First-principles data

orthorhombic tantalum niobium phosphide TaNb5P6 (Amm2), biaxially strained by -2% in the (100) plane by DFT (PBEsol) => volume 15.2 Å³ per atom
tetragonal Fe-Co-Pd compound Fe2CoPd9 (P4/mmm) by r2SCAN meta-GGA => mean density of states in a window of roughly ±0.4 eV centred on EF 0.772 states/eV per atom, near-EF spin polarization -50.00 %, largest local spin magnetic moment μ_spin 3.480 Bohr magnetons
Cr5Si (Cmmm), at 5 GPa by r2SCAN meta-GGA (remark: doubtful) => volume 11.8 Å³ per atom
GeSe2 (I-42d), on the lattice of GeS2 by PET-MAD-S 1.6 (machine-learned potential) => Hill shear modulus 16.77 GPa, Young's modulus (Voigt–Reuss–Hill average) 43.93 GPa, C11 64.44 GPa, C12 10.73 GPa, C13 42.84 GPa, C33 58.27 GPa; vs experiment: unstrained GeSe2 (amorphous): shear modulus 11 GPa, Young's modulus 27.5 GPa
trigonal MgZn5Se4Te2 (P31m) by SevenNet-l3i5 (machine-learned potential) (remark: without LO-TO splitting) => highest-frequency Γ mode without LO–TO splitting 250 cm⁻¹
orthorhombic Ta-Fe-Co compound Ta2FeCo2 (Immm) by EAM (force field) (remark: doubtful: it relaxed to a cell whose proportions differ from the given one's by over 8%) => incompressibility 232 GPa
rhombohedral ruthenium molybdenum nitride RuMoN2 (R-3m), constrained to the TiMoN2 lattice by r2SCAN meta-GGA => average nearest-neighbor distance ⟨dNN⟩ 2.135 Å, average of the 6 shortest interatomic distances from the Ru site 2.129 Å
monoclinic arsenic pentasulfide (C2/m) by rev-vdW-DF2 => theoretical bandgap 1.13 eV; vs experiment: As2S5 (amorphous): optical gap 2.2 eV (optical absorption edge)
Sr2Pd3CuBi4 (P-4m2), -2.4% uniaxial strain along [100] by HSE06 hybrid DFT => mean density of states in a window of roughly ±0.2 eV centred on EF 0.393 states/eV per atom, uniaxial normal stress (compression negative) -0.814 GPa
tetragonal Hf-Fe-Pd compound HfFePd6 (P4/mmm) by DFT (PBEsol) => theoretical bandgap 0.00 eV
PtF4 (I41md), +1.5% uniaxial strain along [110], other dimensions held by DFT (PBEsol) (remark: doubtful: the cell may not be fully relaxed) => electron effective mass m* 3.86 m0
monoclinic Zn3SnSi2O8 (C2/m) by DFT-LDA => theoretical lowest direct bandgap 2.447 eV
rhombohedral Hg7S2Se2Te3 (R3m) by Stillinger-Weber (force field) => lowest Γ-point phonon frequency excluding acoustic modes (imaginary reported as negative) 17.50 cm⁻¹
rhombohedral magnesium gallium hafnium oxide MgGa2HfO6 (R3) by r2SCAN meta-GGA => enthalpy of formation -2.78 eV per atom
rutile tin dioxide (P4_2/mnm), biaxially strained by -2.25% in the (100) plane by DFT (PBEsol) => harmonic average of the effective mass of holes over crystal directions 2.045 m0, strain-induced change in total energy 10.20 meV atom⁻¹, mean biaxial stress (tension positive) -5.757 GPa
Sn3GeSi2 (C2221) by PET-OMat-S (machine-learned potential) => enthalpy of formation 0.11 eV per atom